TaNb7As3P5 [C2], neutral arsenic vacancy defect (next to 6 Nb), 32-atom cell, from the pure elements by HSE (remark: doubtful: it includes the strain energy of another functional's geometry) → E_form 4.38 eV
Ta6Ru7 [R-3m], neutral tantalum vacancy defect (16-fold site), 52-atom cell, Ta-rich by r2SCAN+SOC (remark: doubtful: it includes the strain energy of another functional's geometry) → E_form 2.62 eV
Sr2Bi2O5 [P2_1/c], neutral antisite bismuth on the strontium sublattice, 36-atom cell, from the pure elements by HSE (remark: doubtful: it includes the strain energy of another functional's geometry) → E_form 6.11 eV
Ag12CuIn3 [P4/mmm], neutral indium vacancy defect (site 1 of 2), 32-atom cell, from the pure elements by r²SCAN (remark: doubtful) → E_form 0.81 eV
Y5Sc3As8 [R-3m], neutral Sc-on-Y antisite (site 2 of 3), 32-atom cell, from the pure elements by PET-MAD-S 1.6 (machine-learned potential) → E_form 0.41 eV
Ru3CoAl4 [P4/mmm], neutral aluminum vacancy defect (8-fold site), 32-atom cell, from the pure elements by GGA-PBEsol → E_form 4.59 eV
ThS2 [Fm-3m], neutral interstitial thorium, 48-atom cell, S-rich by HSE (remark: doubtful: it includes the strain energy of another functional's geometry) → E_form 6.11 eV
MgCdZn2Te4 [R3m], neutral magnesium vacancy defect, 32-atom cell, from the pure elements by r²SCAN → E_form 3.88 eV
MgLa2Y [P4mm], neutral lanthanum vacancy defect (next to 8 La and 4 Mg), 32-atom cell, from the pure elements by HSE (remark: doubtful: it includes the strain energy of another functional's geometry) → E_form 1.43 eV
ScInTe2 [R3m], neutral Te vacancy (site 1 of 2), 28-atom cell, from the pure elements by MACE-MPA-0 (machine-learned potential) → E_form 2.44 eV
Y8GaAl2 [P-1], neutral interstitial aluminum, 33-atom cell, from the pure elements by rev-vdW-DF2 (remark: doubtful: it includes the strain energy of another functional's geometry) → E_form -0.13 eV
LaTa3O9 [Pnma], neutral antisite tantalum on the lanthanum sublattice, 52-atom cell, from the pure elements by SevenNet-l3i5 (machine-learned potential) → E_form 5.83 eV